With HSEsol, we obtain for the (100) face of MnInF<sub>3</sub> (Ama2, No. 40) (4.1 Å thick) (remark: not the ground state) a calculated band gap of 4.1 eV.